Formula  Symmetry  System  Theory  Remark  Result
bare MgO(100)  -  surface Mg atom (bonded to 5 O, and to I of the adsorbate; level with the adsorbate-free surface's top heavy atom; one of 2 alike) beside intact adsorbed SiH2I2, coverage 0.71 per nm²  HSE06 ΔSCF on r2SCAN+rVV10 geometries  its lab check passed, but had no case like this; its calibration, in a metal, may not carry over  binding energy Eb of the magnesium 2p3/2 level with respect to the vacuum level of the surface without adsorbates (calibrated to one measured line) 53.88 eV
cubic yttrium sesquioxide  -  nearest-neighbor Si_Y–V_O pair, charge -1, C1 symmetry, local vibrational mode: the highest of 2, an asymmetric O-Si-O stretch  DFT-r2SCAN  -  fraction of the mode's kinetic energy localized on the defect's Si atom 0.32; KE(O)/KE(mode) for O at 1.73 Å from defect Si (higher ratio of 2 such atoms) 0.30; kinetic energy distribution (KED) fraction for the more weakly contributing of 2 O atoms located 1.73 Å from the defect Si 0.25; angle between ⟨110⟩ and the displacement of the defect Si atom 3 degrees
RuCp2 adsorbed on bare C54-TiSi2(001)  -  molecularly adsorbed at 0.64 per nm²  r2SCAN+rVV10  not checked against measurements; partly dissociated, with a bond stretched by over 18%; the thin slab distorts; the surface is metastable, as it has a lower form; a bond of the surface opens  E_ads (negative for stable adsorption) -2.59 eV
ordered Hf₀.₅Zr₀.₅O₂  Pc, No. 7  nearest-neighbor Mg_Hf–Y_Hf pair, polar orthorhombic phase, Hf and Zr in alternate (001) planes, charge 0, spin 1/2, about C1 symmetry, nucleus: Zr with 7 O at 2.06 to 2.27 Å, 2.1 Å from the atom with the most spin  PBEsol on HSE06 geometries  a lower, rearranged state exists  ⁹¹Zr quadrupole coupling constant CQ -43.1 MHz; Voronoi spin population of the atom -0.005 electrons
amorphous 3:1:1 indium-gallium-zinc oxide  -  H atom (of a hydroxyl; nearest O at 0.973 and 2.11 Å; its O has Zn at 1.98 Å (which has 4 O), In at 2.10 Å (5 O)) at interstitial H (charge +1; as a hydroxyl; nearest metals Zn at 2.4 Å, In at 2.6 Å, In at 2.7 Å, In at 2.8 Å and In at 3.4 Å)  LAK on r2SCAN geometries  such values missed their lab check, which had only other elements; a learned potential made the glass  nuclear quadrupole coupling constant C_Q of ²H 0.273 MHz; asymmetry parameter η of the electric field gradient tensor 0.09
beta-gallium sesquioxide  -  nearest-neighbor Sn_Ga–Zn_Ga pair, charge +1, spin 1/2, on the Ga site with 4 O at a mean 1.84 Å and the Ga site with 6 O at a mean 2.00 Å, about Cs symmetry, nucleus: O with 2 Ga at 1.80 to 1.88 Å and 1 Zn at 1.87 Å, 2.99 Å from the atom with the most spin, mean of 2 alike  PBEsol on HSE06 geometries  -  Fermi contact hyperfine coupling a_iso of ¹⁷O -3.25 MHz; A_dip(¹⁷O) (A∥ = A_iso + 2A_dip) -10.0 MHz; ¹⁷O nuclear quadrupole coupling e²Qq/h 5.64 MHz; Voronoi spin population of the atom 0.070 electrons
MoSi2  I4/mmm  Ga on Mo's site  optB86b-vdW on r2SCAN geometries  not checked against measurements; may not be converged with the cell's size  solution energy of Ga relative to bulk Ga and bulk Mo 4.38 eV
amorphous oxide of Ga and Zn in the atomic ratio 1:1  -  O atom (of a hydroxyl; neighbours Ga at 1.83 Å (which has 4 O), Ga at 2.04 Å (5 O); H at 0.968 Å; 0.97 Å from the defect) at an O vacancy holding two H (charge +2; as one H on metal and a hydroxyl; the missing O was bonded to 2 Ga and 1 Zn; nearest metals Ga at 1.7 Å, Ga at 1.9 Å, Zn at 2.3 Å, Zn at 2.7 Å and Ga at 3.4 Å)  HSE06 on r2SCAN geometries  such values missed their lab check; a learned potential made the glass  NQCC C_Q for ¹⁷O 7.68 MHz; asymmetry parameter η of the electric field gradient tensor 0.76
NiAl(001)/PbZr₀.₅Ti₀.₅O₃(001)/NiAl(001) capacitor (P4mm film, Ni-terminated electrodes) under short-circuit boundary conditions  -  16 cation planes thick, ending in (Zr,Ti)O2 below and PbO above, ordered alloy, CsCl-type NiAl strained to fit the film, abrupt single-domain model, polarized toward the top interface  RPBE on r2SCAN+rVV10 geometries  the same calculation in HSE06 missed its lab check  electron Schottky barrier height with polarization pointing away from the interface 1.20 eV; electron Schottky barrier height with polarization pointing toward the interface 0.56 eV; hole injection barrier at the electrode from which the polarization points away 1.29 eV; Schottky barrier for holes ΦBp (P toward the contact) 1.93 eV
reaction Ni(acac)2* → Ni(acac)* + acac* on Ni/Si-terminated NiSi(111) precovered with 3.9 CH3 per nm²  -  1.54 nm² cell, acac: acetylacetonate  RPBE//rev-vdW-DF2  the path may rise further; a lower path may have been missed; only an estimate, as no saddle converged; DFT didn't follow the whole path; the reactant is unbound in this method, so this means little  energy barrier for the surface reaction from the adsorbed initial state 0.37 eV
CH₃N(CH₃)CH₂CH* on Al-terminated NiAl(100)  -  -  RPBE//rev-vdW-DF2  the same calculation in rev-vdW-DF2 missed its lab check  E_form (ref. CH₄(g), NH₃(g), H₂(g)) 3.91 eV
bare Ge(100), with buckled dimers (p(2×2))  -  band of the N-C stretch of CH3 bonded to N (mixed with the rock of CH3 bonded to N; N-C stretch of CH2 bonded to C and N; the 2nd highest in wavenumber of 3 such; one mode per cell) at the reacting site after the step Hf(NEtMe)4 → Hf(NEtMe)3* + NEtMe*, 1.3 nm² cell  rev-vdW-DF2  not checked against measurements; the product may have lower forms  out-of-plane IR intensity per cell 0.0 km/mol
clean m-HfO₂(1̄11)  -  surface Hf atom (bonded to 5 O, and to O of the adsorbate; 1.1 Å below the adsorbate-free surface's top heavy atom) beside intact adsorbed EtCOOH, 0.76 nm⁻² coverage  r2SCAN ΔSCF on r2SCAN+rVV10 geometries  its lab check passed, but had no case like this; at best metastable, as a reacted form is lower; a bond of the surface opens; less sure for a transition metal in a compound  Hf 4f7/2 chemical shift referenced to the substrate's own Hf 4f7/2 line -0.10 eV; Hf 4f7/2 XPS shift due to initial-state effects, measured from the substrate's own peak -0.26 eV; final-state term of ΔEB(Hf 4f7/2) relative to the substrate peak 0.16 eV
bare Rh(111) surface  -  C atom (bonded to 3 H and Pt; one of 2 alike) of intact adsorbed Pt(MeCp)Me3, 1.01 nm⁻² coverage  RPBE ΔSCF on r2SCAN+rVV10 geometries  its lab check passed, but had no case like this; partly dissociated, with a bond stretched by over 18%  binding energy of the C 1s photoemission line (zero at the Fermi level, calibrated using one measured line) 283.23 eV
previously adsorbate-free (110) face of rutile-structure SnO₂ loaded with 1.6 HBr per square nanometer  -  cell area 1.29 nm²  RPBE//r2SCAN+rVV10  sensitive to the slab's thickness  modification-induced vacuum level shift, measured against the potential deep inside the slab -0.04 eV
amorphous oxide of Ga and Zn in the atomic ratio 2:1  -  metal with a share of the trapped electrons at interstitial H (charge -1; with two electrons trapped on metals)  LAK on r2SCAN geometries  such values missed their lab check; a learned potential made the glass; some sites aren't minima in HSE06; most sites include a lasting rearrangement of the glass  ⁷¹Ga QCC magnitude (C_Q), avg. of 39 sites where the metal is Ga 27.8 MHz; smallest magnitude of the ⁷¹Ga quadrupole coupling constant C_Q over 39 sites where the metal is Ga 12.9 MHz; ⁷¹Ga nuclear quadrupole coupling constant C_Q (largest absolute value, 39 sites with Ga in that position) 51.9 MHz; 1σ site-to-site scatter of the unsigned ⁷¹Ga quadrupole coupling C_Q (e²qQ/h) for 39 sites where the atom in question is Ga 8.8 MHz; average absolute C_Q of ⁷¹Ga, 34 sites with 3 O neighbours 26.7 MHz; average absolute C_Q of ⁷¹Ga, 3 sites with 4 O neighbours 26.7 MHz
AlN (wurtzite), Be content 12.5% and Ge content 12.5% of cation sites  -  zero stress, one Al₃₆Be₆Ge₆N₄₈ SQS supercell, coherent switching path through the planar layered-hexagonal structure  DFT (LDA)  not checked against measurements  polarization switching barrier 259.8 meV per formula unit; energy offset of the reversed-polarization state from the starting state, without dopant migration -0.2 meV per formula unit; switched charge density along c divided by two (Ps) 140.0 μC/cm2
GaSb  F-43m  P on Sb's site at the Ga core of the 90° Shockley partial, Burgers vector 1/6⟨112⟩, line along ⟨110⟩, glide plane (111), core structure: glide set, with the double-period reconstruction, one defect per 17.3 Å of line  DFT-r2SCAN  -  distance between P and its closest neighboring atom at the core, charge 0 2.38 Å; Löwdin charge on P at the dislocation core in charge state 0 -0.05 e; distance of the lowest-energy site from the dislocation core centre, charge state 0 4.6 Å; excess Voronoi volume of its most stable site in the clean dislocation core, for charge state 0 -3.3 %
shorted MFM stack of CoSi₂(110)/o-Hf₀.₅Zr₀.₅O₂(001) (Pca21)/CoSi₂(110)  -  ordered-alloy film of 8 cation layers, fluorite-structure CoSi₂ strained to the film lattice, monodomain with sharp interfaces, polarization relative to the cubic fluorite phase  RPBE on r2SCAN+rVV10 geometries  the same calculation in HSE06 missed its lab check  electron Schottky barrier height with polarization pointing toward the interface 1.80 eV
TaP (tantalum monophosphide)  I4₁md, No. 109  isolated [100] nanowire with a diameter of 1.7 nm, made, periodic Ta₂₄P₂₄ cell of 48 atoms, current parallel to the wire, at 300 K  RPBE on rescaled r2SCAN geometries  not checked against measurements  G_ball (ΔEF = -0.2 eV) 5.43 G₀; G_ball (ΔEF = -0.1 eV) 5.31 G₀; G_ball (ΔEF = +0.1 eV) 7.31 G₀; G_ball (ΔEF = +0.2 eV) 6.93 G₀
α-quartz silicon(IV) oxide  P3₂21, No. 154  nearest-neighbor Hf_Si–Fᵢ pair, total spin moment of 0 μB in the +1 charge state and 1 μB in the 0 charge state, with a metastable structure in the 0 charge state  DD-r2SCAN  it has rearranged away from the named sites; the same atoms are lower as another defect; a lower electronic state was found; such values missed their lab check  vertical emission energy for recombination of a conduction band electron with the defect in charge state +1 0.61 eV; vertical excitation energy from the VBM to the defect level, initial charge state +1 9.97 eV
C diffusion along the Σ5 (310)[001] symmetric tilt grain boundary in fcc Au  -  -  DFT-r2SCAN  this method missed its lab check  solute segregation energy from the preferred site in bulk gold (negative for binding) -0.88 eV
zinc-blende Si₀.₅Ge₀.₅  -  Re_Si, an ordered alloy, charge +1, spin 1, about Td symmetry, nucleus: Si with 4 Ge at 2.40 Å, 7.85 Å from the atom with the most spin, mean of 12 alike  PBEsol on HSE06 geometries  another electronic state than HSE06's; not a gapped ground state in this method; the isotropic part lacks core polarization  A_iso(²⁹Si) -0.20 MHz; A_dip(²⁹Si) (A∥ = A_iso + 2A_dip) 0.09 MHz
a-InGaZnO₄ (6.9 OH/nm²)  -  band of the bend of OH bonded to Hf and In (the lower in wavenumber of 2 such; one mode per cell) at the reacting site after the step O-HfCl3* + H2O → O-HfCl2(OH)* + HCl (earlier: HfCl4 binds at O-H and loses Cl as HCl), simulation cell of 1.2 nm²  DFT-PBEsol  such values missed their lab check in r2SCAN+rVV10; one small patch, and a learned potential made the glass; other bonds also changed, which the equation doesn't show; the product may have lower forms; less sure, as it couples to atoms that were held  ω_harm 447 1/cm
amorphous In-Ga-Zn oxide (In:Ga:Zn = 2:3:1)  -  O atom (bonded to 1 In and 2 Ga at 1.84 to 2.15 Å) (the lower in coupling of 2 such), defect-free, quenched sample 7  r2SCAN with semicore states  such values missed their lab check; a learned potential made the glass  NQCC C_Q for ¹⁷O 4.35 MHz
initially bare TiN(100), after adding 8.4 O per nm²  -  one impact of a neutral 25 eV Ar atom, 0° off-normal, 0 K slab, initial line of flight 1.91 Å from O (0.2 Å above z = 0) and 0.89 Å from N (2.0 Å below), depth z positive into the slab from the outermost host atom  r2SCAN molecular dynamics  one trajectory, not a mean  substrate kinetic energy Ek at 1.2 fs 0.00 eV; substrate kinetic energy Ek at 7.1 fs 0.00 eV; substrate kinetic energy Ek at 13 fs 0.01 eV; substrate kinetic energy Ek at 19 fs 0.13 eV; substrate kinetic energy Ek at 25 fs 0.51 eV; substrate kinetic energy Ek at 31.2 fs 0.87 eV
wurtzite aluminium nitride  P6₃mc, No. 186  nearest-neighbor Hf_Al–V_N pair, net magnetization 0 μB (q = +2), 1 μB (q = +1)  DFT-r2SCAN  the pair isn't bound at some charges; this method missed its lab check  (+2/+1) CTL above the VBM 2.25 eV; (+2/+1) CTL below the CBM 2.66 eV
W (wolfram)  Pm3̄n, No. 223  Mn diffusion by exchange with a vacancy, on the W sublattice, in a pair with one W vacancy  optB86b-vdW on r2SCAN geometries  -  Mn magnetic moment at the saddle point 0.75 μ_B
6-atom Pd cluster on θ-TaN(0001) terminated by one monolayer of NH in the next N positions  -  best structure from the search, no reaction with the substrate  DFT-PBEsol  the same calculation in r2SCAN+rVV10 missed its lab check; a larger cell may hold a lower, longer shape; rests on an intact structure that is metastable against reacting with the surface; an idealized termination  energy cost of dividing into two surface-bound clusters with 4 and 2 atoms 2.68 eV
amorphous oxide of Ga and Zn in the atomic ratio 5:1  -  O atom (neighbours Ga at 1.82 Å (which has 4 O), Zn at 1.91 Å (4 O), Ga at 1.92 Å (5 O)), melt-quench model no. 4, without defects, 1 eV smearing, energy calibration from the experimental ZnO peak position  r2SCAN with half a core hole  such values missed their lab check; a learned potential made the glass  E_peak (O K-edge XAS, peak 5 of 5) 545.9 eV
CH₃CHI adsorbed on (0001)-oriented Ru precovered with ethylbenzene at 1.3 × 10¹⁴ molecules/cm²  -  1.59 nm² cell, PhEt: ethylbenzene  r2SCAN+rVV10//rev-vdW-DF2  the same calculation in rev-vdW-DF2 missed its lab check on clean surfaces; an adsorbed state may be short-lived  E_form (ref. CH₄(g), HI(g), H₂(g)) 2.05 eV
cubic gallium monophosphide  -  Hf_Ga, charge 0, spin 1/2, about D2 symmetry, nucleus: Ga with 4 P at 2.35 to 2.36 Å, 3.9 Å from the atom with the most spin, mean of 4 alike, the higher in isotropic coupling's size of 2 such  r2SCAN on HSE06 geometries  -  Voronoi spin population of the atom 0.008 electrons